Computed values

ZnMgSSe (R3m, rhombohedral) by HSE06 hybrid DFT -> volumetric mass density 3.634 g/cm3, mean nearest-neighbour distance 2.429 Å, lattice constant a 4.008 Å, lattice parameter c 59.33 Å, mean distance between the magnesium site and the 4 closest atoms 2.491 Å
Pb2Sn2AsSb3 (C2/m) by r2SCAN meta-GGA -> volumetric mass density 7.837 g/cm3, mean nearest-neighbour distance 2.989 Å, lattice constant a 14.41 Å, lattice parameter b 4.339 Å, lattice parameter c 7.528 Å, cell angle beta (conventional cell) 100.6 deg
simple cubic elemental bismuth by GGA-PBEsol -> volumetric mass density 10.37 g/cm3, mean nearest-neighbour distance 3.223 Å, lattice constant a 3.223 Å, mean distance between the bismuth site and the 6 closest atoms 3.223 Å [lab value: Bi (phase not stated): density = 9850 kg/m³ (150 K)]
Zn₄Cd₂Mg₆Te₃Se₉ (Pm, monoclinic) by GGA-PBEsol -> volumetric mass density 4.460 g/cm3, mean nearest-neighbour distance 2.550 Å, lattice constant a 7.299 Å, lattice parameter b 4.227 Å, lattice parameter c 20.96 Å, cell angle beta (conventional cell) 96.56 deg
Li2YbGdF8 (I-4) by GGA-PBEsol -> volumetric mass density 5.833 g/cm3, mean nearest-neighbour distance 1.950 Å, lattice constant a 5.153 Å, lattice parameter c 10.64 Å, mean distance between the gadolinium site and the 8 closest atoms 2.299 Å
GaPtRuMn (R3m, rhombohedral) by GGA-PBEsol -> volumetric mass density 12.78 g/cm3, mean nearest-neighbour distance 2.600 Å, lattice constant a 4.256 Å, lattice parameter c 10.46 Å, mean distance between the platinum site and the 8 closest atoms 2.609 Å
Mg4S2SeTe (P3m1) by GGA-PBEsol -> volumetric mass density 2.956 g/cm3, mean nearest-neighbour distance 2.514 Å, lattice constant a 4.205 Å, lattice parameter c 13.50 Å, mean distance between the magnesium site and the 4 closest atoms 2.567 Å
Co₈Cr (I4/mmm, tetragonal) by r2SCAN meta-GGA -> volumetric mass density 8.643 g/cm3, mean nearest-neighbour distance 2.429 Å, lattice constant a 7.536 Å, lattice parameter c 3.542 Å, mean distance between the cobalt site and the 12 closest atoms 2.504 Å
Pt₅Co₆Ir (Cmmm, orthorhombic) by r2SCAN meta-GGA -> volumetric mass density 15.81 g/cm3, mean nearest-neighbour distance 2.614 Å, lattice constant a 3.841 Å, lattice parameter b 11.24 Å, lattice parameter c 7.401 Å, mean distance between the platinum site and the 12 closest atoms 2.664 Å
MgPbSn₄Se₆ (C2/m, monoclinic) by r2SCAN meta-GGA -> volumetric mass density 6.069 g/cm3, mean nearest-neighbour distance 2.848 Å, lattice constant a 7.378 Å, lattice parameter b 12.57 Å, lattice parameter c 7.355 Å, cell angle beta (conventional cell) 108.8 deg
Sc₂Ba₂S₅ (Ima2, orthorhombic) by GGA-PBEsol -> volumetric mass density 3.647 g/cm3, mean nearest-neighbour distance 2.587 Å, lattice constant a 19.36 Å, lattice parameter b 7.202 Å, lattice parameter c 6.855 Å, average distance from the Sc site to its first coordination shell 2.504 Å
Ni₄VZr₂Si₄ (Imm2, orthorhombic) by r2SCAN meta-GGA -> volumetric mass density 6.472 g/cm3, mean nearest-neighbour distance 2.391 Å, lattice constant a 3.761 Å, lattice parameter b 6.398 Å, lattice parameter c 12.38 Å, mean distance between the vanadium site and the 12 closest atoms 2.715 Å
Mg₄YLaCa₂Si₄ (C2/m, monoclinic) by r2SCAN meta-GGA -> volumetric mass density 3.175 g/cm3, mean nearest-neighbour distance 2.825 Å, lattice constant a 16.77 Å, lattice parameter b 4.602 Å, lattice parameter c 7.973 Å, cell angle beta (conventional cell) 118.3 deg
Tl2SbBi (F-43m) by r2SCAN meta-GGA -> volumetric mass density 7.803 g/cm3, mean nearest-neighbour distance 2.928 Å, lattice constant a 13.61 Å
Hg₃BeTe₄ (P4̄m2, tetragonal) by r2SCAN meta-GGA -> volumetric mass density 7.280 g/cm3, mean nearest-neighbour distance 2.718 Å, lattice constant a 4.439 Å, lattice parameter c 12.98 Å, mean distance between the mercury site and the 4 closest atoms 2.825 Å
Sc4CSeS (Imma) by GGA-PBEsol -> volumetric mass density 3.768 g/cm3, mean nearest-neighbour distance 2.366 Å, lattice constant a 7.086 Å, lattice parameter b 10.23 Å, lattice parameter c 7.367 Å, average distance from the Sc site to its first coordination shell 2.486 Å